With DFT (PBEsol), we obtain for Al2CS (space group P3m1) (-1.6% biaxial strain in the (11-20) plane) a computed lowest direct bandgap of 2.259 eV.
With HSE06@PBE, we obtain for CdI2-type HfS2 (-2% uniaxial strain along [1-100]) a computed lowest direct bandgap of 2.753 eV.
Calculations on GaAlO3 (space group R32) (at 2.5 GPa) with DFT (PBE) yield a unit-cell parameter a of 4.924 Å, a unit-cell parameter c of 13.31 Å, a ρ of 5.159 g/cc, a mean nearest-neighbor separation of 1.907 Å, a minimum first-shell coordination distance d_min of Al of 1.881 Å and a first-shell Al bond distance (max.) of 1.992 Å.
With DFT (PBEsol), we obtain for HfMoTi2O8 (space group Pmmm) a net magnetic moment μ of 0.16 μ_B/atom.
With MACE-MPA-0 (machine-learned potential), we obtain for IrWO5 (space group Amm2) an atomic volume of 13.7 Å3/atom.
With DFT (PBEsol), we obtain for Pb4SnS3Se2 (space group I4mm) (-0.5% uniaxial strain along [100]) a strain energy per atom of 0.133 meV atom⁻¹ and an axial stress under uniaxial loading (tensile positive) of -0.300 GPa.
Calculations on Al7N2P3As2 (space group Cm) (at 3 GPa) with DFT (PBEsol) yield an atomic volume of 17.0 Å3/atom.
With DFT-LDA, we obtain for ScMn5Sn2C2 (space group I4/mmm) (remark: doubtful: it includes the strain energy of another functional's geometry) a formation energy per atom of 0.08 eV per atom.
Calculations on BaLaGaO4 (space group I4mm) with DFT (PBE) yield a computed lowest direct bandgap of 3.217 eV.
Calculations on HfVO4 (space group I-4m2) with CHGNet 0.3.0 (machine-learned potential) (remark: without LO-TO splitting) yield a highest Γ-point phonon frequency of 562 cm^-1.
Calculations on Ga3Al3NAs5 (space group Pmm2) (+0.8% biaxial strain in the (001) plane) with HSE06@PBE yield a computed lowest direct bandgap of 1.248 eV.
With DFT (PBEsol), we obtain for HfSnS4 (space group P21/m) a formation energy per atom of -0.89 eV per atom.